Calculated properties

DFT-LDA gives cubic CdNa2Si [F-43m] an incompressibility of 43 GPa.